Computed values

cubic Li3AsO4 in P-43n, -1.5% biaxial strain in the (001) plane | LAK | absorption edge at α = 10 μm⁻¹: 6.072 eV | reflectance R at λ = 589 nm: 6.768 % | refractive index at 589 nm: 1.703 | imaginary part of the refractive index at 589 nm: 0.000 | refractive index at 193 nm: 2.077 | imaginary part of the refractive index at 193 nm: 0.256
tetragonal ordered AlP0.4As0.6 in I-4m2 | HLE17 | absorption edge at α = 10 μm⁻¹: 3.548 eV | reflectance R at λ = 589 nm: 23.59 % | refractive index at 589 nm: 2.889 | imaginary part of the refractive index at 589 nm: 0.000 | refractive index at 193 nm: 1.819 | imaginary part of the refractive index at 193 nm: 2.795
tetragonal Sb2Te3 in I41md, on the lattice of In2Te3 | r2SCAN meta-GGA | absorption edge at α = 10 μm⁻¹: 0.765 eV | reflectance R at λ = 589 nm: 40.14 % | refractive index at 589 nm: 3.190 | imaginary part of the refractive index at 589 nm: 1.939 | refractive index at 193 nm: 1.051 | imaginary part of the refractive index at 193 nm: 1.452 [observed: unstrained Sb2Te3 (trigonal, R-3m): refractive index 9]
orthorhombic BiTaS4 in Pnna | HSEsol | absorption edge at α = 10 μm⁻¹: 1.390 eV | reflectance R at λ = 589 nm: 51.09 % | refractive index at 589 nm: 4.702 | imaginary part of the refractive index at 589 nm: 2.438 | refractive index at 193 nm: 1.636 | imaginary part of the refractive index at 193 nm: 1.773